Q: What does r2SCAN meta-GGA give for the tetragonal P42/nmc phase of ZrO2 with La (6.25% of cation sites) and Ga (6.25% of cation sites), charge-balanced by vacancies on 3.12% of the O sublattice (no applied stress, one SQS realization with cell contents Zr28La2Ga2O62) (remark: the same calculation in r2SCAN+rVV10 missed its lab check; the tetragonal cell is distorted, and is tetragonal only on average)?
A: The mean static relative permittivity at constant strain is 31.3, the lowest principal low-frequency permittivity at constant strain, electronic plus ionic is 26.8, the median principal value of the static relative permittivity tensor, constant strain is 30.2 and the largest principal static dielectric constant at fixed strain is 36.9.

Task: estimate the r2SCAN meta-GGA result for tetragonal La:ZrO2 (space group P42/nmc) with 6.25% La on the cation sublattice, 1.56% compensating vacancies on the O sublattice and sequential dopant filling of adjacent cation layers perpendicular to the polar phase's c axis (σ = 0, Zr30La2O63 supercell) (remark: the same calculation in r2SCAN+rVV10 missed its lab check).
Answer: mean static relative permittivity at constant strain 48.7, lowest principal low-frequency permittivity at constant strain, electronic plus ionic 21.4, median principal value of the static relative permittivity tensor, constant strain 58.2 and largest principal static dielectric constant at fixed strain 66.5

Task: estimate the DFT-LDA result for rutile TiO2 with 3 Te for Ti in 8 formula units (one quasi-random cell, stress-free, space group C2, the ideal rutile cell's axes a ≤ b, single domain at 0 K and fixed strain) (remark: the same calculation in r2SCAN+rVV10 missed its lab check; the cell is polar, so this may be a frozen ferroelectric's response; undoped rutile TiO2 comes out much too soft).
Answer: mean static dielectric constant ε0 63.8, total (electronic + ionic) dielectric constant along a 42.1, static dielectric constant along b 42.1 and static dielectric constant along c 107

Task: estimate the DFT-LDA result for layered Sr-doped Pca2₁ HfO2, Sr on 6.25% of cation sites filling adjacent cation planes ⊥ b in turn, with compensating vacancies on 3.12% of O sites (σ = 0, Hf30Sr2O62 supercell).
Answer: mean static relative permittivity at constant strain 21.1, εa at fixed strain (static, long axis) 19.7, ε22^S (static) 21.8 and static dielectric constant along the polar c axis at fixed strain 21.9

Task: estimate the DFT-LDA result for monoclinic (P21/c) ZrO2 with Ge on 6.25% of the cation sites (clamped to the polar phase's (111) plane at -1% biaxial strain, in its own lowest orientation, one quasi-random Zr30Ge2O64 cell) (remark: not checked against measurements; the monoclinic phase is strongly distorted).
Answer: mean static relative permittivity at constant strain 23.9, strain-clamped static permittivity along the film normal, long axis at ~55° and twofold axis at ~55° to the normal, normal within its acute angle 23.0, mean high-frequency relative permittivity 5.27, lowest principal low-frequency permittivity at constant strain, electronic plus ionic 17.4, median principal value of the static relative permittivity tensor, constant strain 23.6 and largest principal static dielectric constant at fixed strain 30.7

Task: estimate the HSE06 hybrid DFT result for polar o-ZrO2 with 12.5% of the cations replaced by Nd and 3.12% of the O sites left vacant as compensation (no applied stress, one SQS realization with cell contents Zr28Nd4O62) (remark: the polar phase is strongly distorted).
Answer: mean static relative permittivity at constant strain 29.6, εa at fixed strain (static, long axis) 22.7, ε22^S (static) 30.4 and static dielectric constant along the polar c axis at fixed strain 35.8

Q: What does r2SCAN meta-GGA give for defective monoclinic ZrO2 (P21/c) containing non-charge-compensated O vacancies, 3.12% of O sites (in-plane lattice fixed to that of the (001)-oriented polar phase under -2% biaxial strain, own lowest-energy orientation, Zr32O62 supercell) (remark: not checked against measurements)?
A: The mean static relative permittivity at constant strain is 19.5, the static permittivity normal to the film at fixed strain, with its long axis along the film's normal and its twofold axis in the film's plane is 16.3, the mean high-frequency relative permittivity is 5.47, the lowest principal low-frequency permittivity at constant strain, electronic plus ionic is 16.2, the median principal value of the static relative permittivity tensor, constant strain is 20.7 and the largest principal static dielectric constant at fixed strain is 21.6.

Task: estimate the r2SCAN meta-GGA result for tetragonal (P42/nmc) ZrO2:Gd with Gd at a cation-site fraction of 6.25% and compensating V_O at an O-site fraction of 1.56% (lattice-matched to the polar phase's (001) plane under -2% biaxial strain, own minimum-energy orientation, cation disorder from a single Zr30Gd2O63 SQS) (remark: the same calculation in r2SCAN+rVV10 missed its lab check).
Answer: mean static relative permittivity at constant strain 37.6, zero-frequency out-of-plane permittivity, strain-clamped, with in-plane fourfold axis 47.7, lowest principal low-frequency permittivity at constant strain, electronic plus ionic 21.3, median principal value of the static relative permittivity tensor, constant strain 42.2 and largest principal static dielectric constant at fixed strain 49.5

Q: What does r2SCAN meta-GGA give for tetragonal (P42/nmc) ZrO2:Al with Al at a cation-site fraction of 6.25% and compensating V_O at an O-site fraction of 1.56% (no applied stress, one SQS realization with cell contents Zr30Al2O63) (remark: the same calculation in r2SCAN+rVV10 missed its lab check)?
A: The mean static relative permittivity at constant strain is 47.1, the lowest principal low-frequency permittivity at constant strain, electronic plus ionic is 19.1, the median principal value of the static relative permittivity tensor, constant strain is 46.9 and the largest principal static dielectric constant at fixed strain is 75.4.

Task: estimate the r2SCAN meta-GGA result for the tetragonal P42/nmc phase of Hf0.5Zr0.5O2 with Al (3.12% of cation sites) and Sc (3.12% of cation sites), charge-balanced by vacancies on 1.56% of the O sublattice (no applied stress, one SQS realization with cell contents Hf15Zr15AlScO63) (remark: the same calculation in r2SCAN+rVV10 missed its lab check; the tetragonal cell is distorted, and is tetragonal only on average).
Answer: mean static relative permittivity at constant strain 39.0, lowest principal low-frequency permittivity at constant strain, electronic plus ionic 19.8, median principal value of the static relative permittivity tensor, constant strain 39.5 and largest principal static dielectric constant at fixed strain 57.7

Q: What does HSE06 hybrid DFT give for tetragonal (P42/nmc) ZrO2 co-doped with 6.25 at.% Gd and 6.25 at.% Ta (cation basis) (no applied stress, one SQS realization with cell contents Zr28Gd2Ta2O64) (remark: the same calculation in r2SCAN+rVV10 missed its lab check)?
A: The mean static relative permittivity at constant strain is 63.6, the lowest principal low-frequency permittivity at constant strain, electronic plus ionic is 20.5, the median principal value of the static relative permittivity tensor, constant strain is 65.5 and the largest principal static dielectric constant at fixed strain is 104.9.

Task: estimate the HSE06 hybrid DFT result for polar orthorhombic Hf0.25Zr0.75O2 with Ce substituting for 3.12% of the cations (no applied stress, one SQS realization with cell contents Zr24Hf7CeO64).
Answer: mean static relative permittivity at constant strain 24.4, εa at fixed strain (static, long axis) 20.8, ε22^S (static) 26.3 and static dielectric constant along the polar c axis at fixed strain 26.2

Q: What does r2SCAN+rVV10 give for Si-doped tetragonal ZrO2 (P42/nmc) with 6.25% of the cation sites substituted (lattice-matched to the polar phase's (111) plane under +1% biaxial strain, own minimum-energy orientation, cation disorder from a single Zr30Si2O64 SQS) (remark: this method missed its lab check; the tetragonal cell is distorted, and is tetragonal only on average)?
A: The mean static relative permittivity at constant strain is 33.8, the static permittivity normal to the film at fixed strain, with its fourfold axis at about 55° to the film's normal is 30.5, the lowest principal low-frequency permittivity at constant strain, electronic plus ionic is 21.4, the median principal value of the static relative permittivity tensor, constant strain is 37.0 and the largest principal static dielectric constant at fixed strain is 43.2.

Q: What does DFT-LDA give for Pca2₁ HfO2 with Si on 3.12% and Ti on 3.12% of the cation sites (no applied stress, one SQS realization with cell contents Hf30SiTiO64)?
A: The mean static relative permittivity at constant strain is 24.3, the εa at fixed strain (static, long axis) is 20.4, the ε22^S (static) is 28.1 and the static dielectric constant along the polar c axis at fixed strain is 24.5.

Q: What does HSE06 hybrid DFT give for Hf0.5Zr0.5O2:Ga,Ta (3.12 and 3.12 cat%, respectively) in the monoclinic P21/c phase (no applied stress, one SQS realization with cell contents Hf15Zr15GaTaO64)?
A: The mean static relative permittivity at constant strain is 18.5, the lowest principal low-frequency permittivity at constant strain, electronic plus ionic is 15.7, the median principal value of the static relative permittivity tensor, constant strain is 19.1 and the largest principal static dielectric constant at fixed strain is 20.8.

Q: What does r2SCAN+rVV10 give for polar o-ZrO2 with 6.25% of the cations replaced by Ga and 1.56% of the O sites left vacant as compensation ((001)-oriented film at 0% biaxial strain, single Zr30Ga2O63 special quasirandom structure) (remark: not checked against measurements)?
A: The mean static relative permittivity at constant strain is 28.2, the low-frequency dielectric constant along the growth direction at constant strain is 35.5, the mean high-frequency relative permittivity is 4.98, the εa at fixed strain (static, long axis) is 21.2, the ε22^S (static) is 27.7 and the static dielectric constant along the polar c axis at fixed strain is 35.5.